Calculated properties

amorphous InGaZnO4 (a-InGaZnO4), O atom (bonded to 2 In and 2 Zn; 3.43 Å from the defect) at interstitial H (charge +1; as a hydroxyl; nearest metals Ga at 2.4 Å, In at 2.6 Å, Ga at 2.8 Å, Ga at 2.9 Å and Zn at 3.0 Å); r²SCAN (remark: such values missed their lab check; a learned potential made the glass; includes a lasting rearrangement of the glass); quadrupole coupling C_Q of ¹⁷O 2.85 MHz; field-gradient asymmetry η 0.27